Calculated properties

Formula	Symmetry	System	Method	Result
γ-trisilicon tetranitride	Fd-3m	C_N, 3.12% C-doped	DFT-r2SCAN	net spin moment of the cell 1 μB; largest spin moment on one atom 0.293 μB
LaY	P-6m2	(11-20) surface, 5.3 Å film	DFT (LDA)	surface energy 1.06 J/m2
rhombohedral bismuth arsenide (BiAs)	R3m	(11-20)-oriented surface, 16.7 Å thin film	SCAN	computed smallest direct gap 0.436 eV
β-antimony dioxide	C2/c	(100)-oriented surface, 8.7 Å thin film	DFT-HSE06	work function 5.58 eV